Computed values

## MoWCr2Ni2 in Imm2, 1 + 1 superlattice
r2SCAN meta-GGA results
mean nearest-neighbour (NN) distance of molybdenum for a coordination number of 16: 2.800 Å